DFT results

According to r2SCAN+rVV10, SO2 in Fm-3m has a relative energy vs. the Aea2 polymorph of 1650 meV atom⁻¹.